Simulation summary

trigonal PtRbTeO6 in P312 / r²SCAN / electric field gradient (EFG) Vzz at oxygen nuclei: -13.4 ×10²¹ V/m² / oxygen electric field gradient (EFG) asymmetry parameter: 0.71 / O quadrupolar coupling constant CQ (absolute value): 8.31 MHz / max. NQR freq. (O): 2.31 MHz